Simulation summary

| crystal | symmetry | functional | ratio of absorption cross-section to particle volume for a small sphere suspended in water at wavelengths of 400 to 700 nm [μm²/μm³] | ratio of absorption cross-section to particle volume for a small sphere suspended in water at wavelengths of 700 to 1350 nm [μm²/μm³] |
|---|---|---|---|---|
| YZr2P3 | Immm | r2SCAN meta-GGA | 14 | 13 |
| Ti3CO | C2/c | r2SCAN meta-GGA | 19 | 5.1 |
| La2IrZn16 | R3m | r2SCAN meta-GGA | 15 | 4.0 |
| orthorhombic CaLa$_{3}$S$_{4}$ | Cmmm, orthorhombic | r2SCAN meta-GGA | 28 | 28 |
| monoclinic Sc$_{2}$CoSi$_{3}$ | Cm, monoclinic | r2SCAN meta-GGA | 14 | 4.6 |
| HfSn2 | Cmcm | r2SCAN meta-GGA | 10 | 4.1 |
| monoclinic Sr$_{5}$Si$_{4}$ | C2/m, monoclinic | r2SCAN meta-GGA | 13 | 4.4 |
| RbK2(CO3)2 | R-3m | r2SCAN meta-GGA | 3.7 | 1.9 |
| orthorhombic CaAuZnAl$_{2}$ | Imm2, orthorhombic | r2SCAN meta-GGA | 19 | 5.2 |
| hexagonal Hf$_{6}$CoGe$_{2}$ | P$\bar{6}$2m, hexagonal | r2SCAN meta-GGA | 15 | 5.1 |
| monoclinic Pd$_{4}$Au$_{5}$Ga | C2/m, monoclinic | r2SCAN meta-GGA | 21 | 4.5 |
| hexagonal Zr$_{3}$Pd$_{3}$Al$_{2}$ | P6$_{3}$/mcm, hexagonal | r2SCAN meta-GGA | 15 | 4.5 |
| Hf3Nb3Al2 | Pmmm | r2SCAN meta-GGA | 12 | 4.4 |
| ScMgZr6 | Amm2 | r2SCAN meta-GGA | 13 | 4.7 |
| La3CoIn | R-3c | r2SCAN meta-GGA | 17 | 6.2 |
| hexagonal ScMnC$_{2}$ | P6$_{3}$/mmc, hexagonal | r2SCAN meta-GGA | 13 | 5.2 |